Simulation summary

rev-vdW-DF2 on r²SCAN+rVV10 geometries gives one N2 molecule in a-SiCN:H (21 at.% H, Si46N32C26H28) (at the bottleneck of one cell, ring of 9 Si, 4 C and 5 N atoms, centered 1.38 Å from the nearest atom of the unperturbed glass, shortest contact N–H 1.92 Å) (remark: not checked against measurements; the glass is a bond-switching model; for the intact gas, which may also react with the glass) a barrier to permeation (highest point of the easiest path through the glass, relative to the free gas) of 2.55 eV and a barrier to diffusion (highest point of the easiest path through the glass, relative to the lowest site) of 2.29 eV. rev-vdW-DF2 on r²SCAN+rVV10 geometries predicts that one Ar atom in amorphous SiO2 with one OH group to six Si (modelled as Si36O75H6) (at one cell's bottleneck, centred 0.73 Å from the nearest atom of the undisturbed glass, closest contact Ar to H 2.52 Å) (remark: not checked against measurements; the glass is a bond-switching model) has a barrier to permeation (highest point of the easiest path through the glass, relative to the free gas) of 0.93 eV and a barrier to diffusion (highest point of the easiest path through the glass, relative to the lowest site) of 1.10 eV. PBE0-D3(BJ) on r²SCAN+rVV10 geometries gives one triplet O2 molecule in Si22C22O33H66 model of organosilicate glass (SiCOH) with a methyl-to-silicon ratio of 1 (remark: not checked against measurements; the glass is a bond-switching model; the search can miss sites where the gas takes an electron or reacts; in some cells a lower path may be missing, or what the saddle joins is unconfirmed, or the barrier is only a lower bound for its path, or the top is approximate, as no saddle converged, or the gas only turns or shifts at the saddle, or one of the path's saddles is unconfirmed, so the barrier may be too low) a barrier to permeation (highest point of the easiest path through the glass, relative to the free gas, median over 5 cells) of 0.17 eV and a barrier to diffusion (highest point of the easiest path through the glass, relative to the lowest site, median over 5 cells) of 0.32 eV. rev-vdW-DF2 on r²SCAN+rVV10 geometries predicts that one H2 molecule in a-SiO2 (normal density, bond-switching model) (in the ring of 7 Si and 7 O forming one cell's limiting constriction, whose centre lies 2.39 Å from the nearest atom of the undistorted network, shortest contact 2.39 Å for H···O) (remark: the same calculation in r2SCAN+rVV10 missed its lab check on average over such films; the glass is a bond-switching model) has a barrier to permeation (highest point of the easiest path through the glass, relative to the free gas) of 0.20 eV and a barrier to diffusion (highest point of the easiest path through the glass, relative to the lowest site) of 0.35 eV.